Computed values

Crystal, Space group, System, Theory, Remark, Result
cubic Sc2Ir, Fd-3m, r2SCAN structure, r²SCAN + SOC + Boltzmann transport with a constant mean free path, the same calculation in r2SCAN missed its lab check, "ordinary RH (295 K, B → 0) -4.84 ×10⁻¹⁰ m³/C"
H interstitial in 4:1:1 (In:Ga:Sn) amorphous In-Ga-Sn oxide, -, "charge +1, as a hydroxyl whose O is bonded to Ga at 1.90 Å, In at 2.12 Å, with the next O 1.88 Å from H", r2SCAN meta-GGA, a learned potential made the glass; this method's wavenumbers just missed their lab check, "ω(O-H), harmonic stretch 3397 cm⁻¹; bond length d(O-H) 0.982 Å; Bader charge of the hydrogen atom 0.61 e"
SiBr2Cl adsorbed on Si-terminated TiSi2(111) (Strukturbericht C54), -, -, rev-vdW-DF2, -, shortest Si–Ti bond length between adsorbate and surface 2.59 Å; shortest Si(adsorbate)–Si(surface) bond length 2.87 Å; Cl–Si bond length in the adsorbate 2.12 Å; longest Si-Br bond length in the adsorbate 2.34 Å
gas-phase reaction WCl6 + HCOOH → W(HCOO)Cl5 + HCl, -, -, CCSD(T)//ωB97X-D3(BJ), "the same calculation in ωB97M-V missed its lab check on activation energies; part of the path wasn't followed, so the barrier may be higher; its basis overbinds saddles with such heavy atoms, so the barrier is probably too low", activation enthalpy at 298 K relative to the separated reactants on the singlet surface 89.9 kJ/mol
isolated neutral Cu–Tc diatomic system, -, "lowest electronic state found, relative to the separate atoms", scalar-relativistic PBE0, not checked against measurements, potential energy of interaction with the atoms 0.3 Å apart 7965.1 eV; potential energy of interaction with the atoms 0.35 Å apart 5355.5 eV; potential energy of interaction with the atoms 0.4 Å apart 3708.2 eV; potential energy of interaction with the atoms 0.45 Å apart 2644.6 eV; potential energy of interaction with the atoms 0.5 Å apart 1943.9 eV; potential energy of interaction with the atoms 0.6 Å apart 1035.3 eV
clean MgO(100) slab, -, "reaction Mg(acnac)2* + 2 H* (on O) → Mg vacancy holding 2 H + Mg(acnac)2(g) (acnac = 4-iminopent-2-en-2-olate) at a top Mg atom (originally bonded to 5 O), 1.41 nm² cell", r²SCAN+rVV10, not checked against measurements, energy cost of releasing the etch product from the surface into the gas phase 2.84 eV
Pt(111)/amorphous HfO2/Pt(111) MIM structure, -, interface 2, DFT (PBEsol), one small model of the interface; the same calculation in HSE06 failed its lab check on electron barriers, "ΦB,p at the metal/oxide interface 1.36 eV"
the Σ11 (113)[1-10] symmetric tilt grain boundary in fcc Cu, -, "pulled along its normal at 0 K with the lateral lattice held, 22-site bicrystal 2.5 Å across at its narrowest with boundaries 12 Å apart, 450 eV cutoff, strain counted from the clean bicrystal's length, tension positive", RPBE, -, tensile stress at 18% strain 16.3 GPa; tensile stress at 19.5% strain 16.8 GPa; tensile stress at 20.25% strain 17.0 GPa
α-cristobalite SiO2(101) (4.9 single silanols per nm²) with adsorbed SbI3, -, "coverage 0.61 per nm², intact", r²SCAN+rVV10, -, "shortest hydrogen bond donated by surface O-H groups, H···I distance 2.71 Å; largest Δr(I–Sb) upon adsorption 0.065 Å"
β-Ga2O3, -, "Al_Ga-Ga_i, charge +3, on the Ga site with 4 O at 1.84 to 1.87 Å, atom: Al with 6 O at 1.79 to 2.14 Å and 1 Ga at 2.49 Å, part of the defect", HSE06 ΔSCF on r²SCAN geometries, "such values missed their lab check, which had only other elements", Al 2p core-level shift with respect to Al_Ga in the 0 charge state 1.12 eV
"hydroxylated α-Al2O3(0001), with 15.3 bridging OH per nm²", -, "reaction O-AlEt2* + H2O → O-AlEt(OH)* + C2H6 (co-reactant's ligand exchange; following O-H* + AlEt3 → O-AlEt2* + C2H6; the grafted Al is bonded to one O and one OH of the surface), 1.37 nm² cell", transition-state theory on ωB97M-V//r²SCAN+rVV10, r2SCAN+rVV10 missed its lab check on barriers, "lg(k/s⁻¹), adsorbed state → TS, at 300 °C 6.4; lg(k/s⁻¹), adsorbed state → TS, at 400 °C 7.3"
Ge, Fd-3m, "V on Ge's site at the extrinsic stacking fault on (111), charge +1, relative to its site in the bulk", PBEsol on rescaled r²SCAN geometries (VASP), not checked against measurements; the charge may not stay on the guest, E_site at d = 1.2 Å from the fault center (cubic layer) -0.009 eV; site energy at 2.0 Å from the fault center (hexagonal stacking) 0.028 eV; E_site at d = 5.3 Å from the fault center (cubic layer) -0.030 eV
3C-SiC, F-43m, "O_i center, in the growth that favours it most, with chemical potentials relative to the elements of -4.24 eV for O", r²SCAN with HSE06 band edges, a lower state may be missing; not checked against measurements, formation energy in the 0 charge state with the Fermi level at the valence band maximum 5.52 eV; formation energy in the -2 charge state with the Fermi level at the valence band maximum 10.47 eV; formation energy with the Fermi level at midgap 5.52 eV
gas-phase reaction SiH3(vinyl) → SiH3 + vinyl, -, -, ωB97M-V//PBE0-D3(BJ), not checked against measurements, bond dissociation energy at 298 K (as an enthalpy) 406.0 kJ/mol; Gibbs free energy of reaction at 298 K and 1 bar 357 kJ/mol; Gibbs free energy of reaction at 500 K and 1 bar 323 kJ/mol; Gibbs free energy of reaction at 700 K and 1 bar 290 kJ/mol
ScSi, Cmcm, "(010) surface, outer planes as cut: Si/Si/Sc/Sc at depths of 0.0/1.6/2.2/4.4 Å, axes: 4.0 × 9.9 × 3.7 Å", optB88-vdW//rev-vdW-DF2, not checked against measurements, E_surf (at mid-range chemical potentials) 2.44 J/m2
gaseous ZnCl(NMe2), -, name: chloro(dimethylamido)zinc, binary-encounter-Bethe (BEB) theory on Hartree-Fock orbitals with an ωB97M-V threshold, not checked against measurements, total EI cross section (70 eV) 13.4 Å²; total EI cross section (100 eV) 13.2 Å²; total EI cross section (200 eV) 10.8 Å²; total EI cross section (500 eV) 6.62 Å²; total EI cross section (1000 eV) 4.13 Å²
otherwise clean Si0.5Ge0.5(001)-(2×1) coherently strained to Si (−2.0% strain), -, "reaction PH* → P* + H* (decomposition of an adsorbed fragment; the group's H moves to a surface Si atom that is two bonds from its site) bridging the two atoms of one dimer (Si and Si), 2.36 nm² cell", r²SCAN+rVV10, one random arrangement of the alloy; the path was followed in a higher electronic state, length of the newly formed H-Si bond in the product 1.49 Å
2H-AlN, -, "Ga_i center, in the lowest form on its migration path", r2SCAN meta-GGA, a rival form or path lies close; not checked against measurements, "lowest principal value of the elastic dipole tensor for q = +1, EF = E_VBM (positive = expansive) 9.1 eV; intermediate principal double-force moment of the defect (elastic dipole, positive = expansive), charge +1, Fermi level at the top of the valence band 17.6 eV; largest eigenvalue of the defect force-dipole tensor at charge +1, with the Fermi level at the valence band edge (positive when the defect expands the lattice) 39.5 eV"
tetragonal Ru2Al3, I4/mmm, "exchange of a host Ru atom with a neighboring Ru vacancy, 3.08 Å jump with fractional vector 0, -1, 0", RPBE, not checked against measurements, activation barrier for the jump 2.81 eV
wurtzite ZnO, -, "v_O center, in its lowest form at each charge", HSE06 hybrid DFT, not checked against measurements, "relaxation volume of the defect with charge 0 -7.8 Å³; slope of the defect formation energy versus biaxial strain in the (001) plane (tensile positive) for charge state 0 80 meV/%; strain derivative of the defect formation energy under uniaxial tension along [100], charge state 0 22 meV/%"
amorphous Si3N4 surface with 4.3 NH2 nm⁻² and 4.3 NH nm⁻², -, "reaction [C11H19O2]* + RuO4 → [C11H19O2]O2RuO2* at a full inhibitor layer of 2,2,6,6-tetramethyl-3,5-heptanedione (enol) (bound by Hthd + NH2* → C11H19O2* + NH3; 1.7 per nm²), 1.16 nm² cell", optB88-vdW//r²SCAN+rVV10, not checked against measurements; its edge-sharing tetrahedra may be unusually reactive; one patch of a glass that a learned potential made; the slab has a lower form, energy of the transition state with respect to the separated reactants 0.45 eV; E(adsorbed products) − E(separated reactants) -0.49 eV
gas-phase reaction AlMe3(OMe2) → AlMe3 + Me2O, -, -, a collision-limit estimate on ωB97M(2)//PBE0-D3(BJ), not checked against measurements, upper limit of log10 k∞ (k∞ in s⁻¹) at 200 °C 9.1; upper limit of log10 k∞ (k∞ in s⁻¹) at 300 °C 10.6; upper limit of log10 k∞ (k∞ in s⁻¹) at 400 °C 11.6
gas-phase reaction WO2F2 + SiH4 → WO2HF + SiH3F, -, -, transition-state theory on r²SCAN-D4//PBE0-D3(BJ), not checked against measurements, log10 of the pseudo-first-order rate constant in s⁻¹ at 100 Pa of co-reactant and 200 °C -4.4; log10 of the pseudo-first-order rate constant in s⁻¹ at 100 Pa of co-reactant and 300 °C -3.1; log10 of the pseudo-first-order rate constant in s⁻¹ at 100 Pa of co-reactant and 400 °C -2.2
ion-pair production in the gas phase (e + AlCl(NH2) → AlCl⁺ + NH2⁻ + e), -, -, B2GP-PLYP-D3(BJ)//ωB97X-D3(BJ), not checked against measurements, 0 K thermochemical limit for the reaction 10.98 eV